Computed values

Compound & Space group & System & Functional & Remark & Defect formation energy [eV] \\
\hline
cubic magnesium germanide & - & neutral vacant Ge site, Mg-rich environment, 24 atoms per supercell & MACE-MPA-0+D3(BJ) (machine-learned potential) & - & 1.60 \\
ScBC & #194 & neutral native C interstitial, 24-atom cell, chemical potentials of the pure elements & LDA & doubtful: it includes the strain energy of another functional's geometry & 5.01 \\
LiNbO3-type magnesium metasilicate & - & neutral vacant Mg site, 40-atom cell, chemical potentials of the pure elements & PBE+D3(BJ) & - & 8.51 \\
Mo$_4$SeTe$_7$ & #156 & neutral vacant Te site (site 6 of 7), 36-atom cell, chemical potentials of the pure elements & rev-vdW-DF2 & - & 2.69 \\
tetragonal TiNbW₂Al₁₂ & I4/mmm, #139 & neutral antisite titanium on the tungsten sublattice, supercell size: 32 atoms, reference: pure elements & r²SCAN & - & -1.36 \\
Ti2CN & P-3m1 & neutral Ti vacancy (next to 3 C and 3 N), 48-atom cell, from the pure elements & LDA & doubtful: it includes the strain energy of another functional's geometry & 7.05 \\
indium gallium nitride (InGa$_2$N$_3$) & #156 & neutral vacant Ga site (site 4 of 4), 36-atom cell, chemical potentials of the pure elements & GGA-PBE & - & 6.52 \\
strontium phosphide (Sr$_3$P$_4$) & #1 & neutral vacant P site (7-fold site), P-rich environment, 28 atoms per supercell & r²SCAN & - & 2.07 \\
TaSnS2 & P63/mmc & neutral Ta interstitial, 32-atom cell, from the pure elements & PW91 & doubtful: it includes the strain energy of another functional's geometry & 2.01 \\
tetraindium tritelluride & #166 & neutral interstitial O atom, In-rich environment, 28 atoms per supercell & r²SCAN+D4 & doubtful: it includes the strain energy of another functional's geometry & -2.20 \\
cubic strontium titanate & #221 & neutral native O interstitial, 40-atom cell, chemical potentials of the pure elements & r²SCAN+rVV10 & - & 3.91 \\
Cd$_6$Se$_5$Te & #1 & neutral vacant Se site (site 3 of 5), 24-atom cell, chemical potentials of the pure elements & MS2 & doubtful: it includes the strain energy of another functional's geometry & 2.75 \\
Ag6InSn & Pmm2 & neutral Ag vacancy (site 4 of 4), 32-atom cell, from the pure elements & GGA-PBE & - & 0.57 \\
HfSSe & #156 & neutral interstitial Cu atom, 36-atom cell, chemical potentials of the pure elements & PBE+rVV10L & doubtful: it includes the strain energy of another functional's geometry & 0.40 \\
Ba2FeNbO6 & Amm2 & neutral Ba vacancy, 30-atom cell, from the pure elements & GGA-PBE & not the ground state; doubtful & 5.75 \\
Na$_6$O$_2$BrCl & #225 & neutral Br on the Cl site, 40-atom cell, chemical potentials of the pure elements & GGA-PBEsol & - & 0.18 \\
SiGe$_3$O$_8$ & #71 & neutral vacant Ge site (site 1 of 2), 36-atom cell, chemical potentials of the pure elements & GGA-PBE & - & 10.53 \\
Mg3Cd3S5Se & P3m1 & neutral H interstitial, 36-atom cell, from the pure elements & LAK & doubtful: it includes the strain energy of another functional's geometry & 2.15 \\
rock-salt yttrium nitride & - & neutral vacant N site, Y-rich environment, 32 atoms per supercell & LDA & doubtful: it includes the strain energy of another functional's geometry & -0.32 \\
copper gallium aluminum selenide (Cu$_2$GaAlSe$_4$) & #82 & neutral vacant Cu site (site 2 of 2), 40-atom cell, chemical potentials of the pure elements & PET-MAD-S 1.6 (machine-learned potential) & - & 0.13 \\
Pt$_2$Se$_3$Te & - & neutral Pt on the Te site in a sheet, 24-atom cell, chemical potentials of the pure elements & r²SCAN & - & 1.27 \\
germanium monosulfide & - & neutral S on the Ge site in a sheet, Ge-rich environment, 32 atoms per supercell & MACE-MPA-0+D3(BJ) (machine-learned potential) & - & 1.92 \\
W$_2$Mo$_2$Se$_7$Te & #156 & neutral vacant W site (site 2 of 2), 36-atom cell, chemical potentials of the pure elements & PET-OMAD-S+D3(BJ) (machine-learned potential) & - & 4.45 \\
GeSi$_5$N$_8$ & #82 & neutral vacant N site (next to 1 Ge and 2 Si), 28-atom cell, chemical potentials of the pure elements & r²SCAN+rVV10 & doubtful: it includes the strain energy of another functional's geometry & 4.65 \\